Calculated properties

crystal & space group & system & theory & remark & highest zone-center phonon [cm⁻¹] \\
\hline
AuMoHf$_{2}$ & P4/mmm & - & HSE06 & without LO-TO splitting & 206 \\
YGe3 & Cmcm & -2% uniaxial strain along [010] & CHGNet 0.3.0 (machine-learned potential) & without LO-TO splitting & 181 \\
InScTe$_{2}$ & R$\bar{3}$m & - & GGA-PBEsol & without LO-TO splitting & 241 \\
Ga$_{2}$Ag$_{2}$Sc & I4/mmm & fixed YAg$_{2}$Ga$_{2}$ cell & GGA-PBEsol & without LO-TO splitting & 266 \\
HgCd$_{4}$STe$_{4}$ & R3m & - & PET-MAD-S 1.6+D3(BJ) (machine-learned potential) & without LO-TO splitting & 266 \\
Na$_{2}$K$_{2}$SiO$_{4}$ & C2/m & - & r2SCAN+D3(BJ) & without LO-TO splitting & 691 \\
ordered MgS$_{0.5}$Te$_{0.5}$ & I$\bar{4}$2d & - & GGA-PBEsol & without LO-TO splitting & 331 \\
InGaS2Se & Cmc21 & -1.5% uniaxial strain along [010] & HSE06+D3(BJ) & without LO-TO splitting & 401 \\